Computed values

1. Li2CuNi5 (No. 139): PET-OMat-S (machine-learned potential) E_form 0.0 eV per atom
2. LaMn2AlGaC (No. 99): PBEsol compression modulus 143 GPa